PBEsol predicts that Ge2 Ir1 Mn1 in P6/mmm has a density of 10.28 g/cm^3, an average distance from each atom to its closest neighbor of 2.503 Å, a cell length a of 5.270 Å, a cell length c of 7.905 Å and an average bond length from Ir to its 10 closest atoms of 2.596 Å.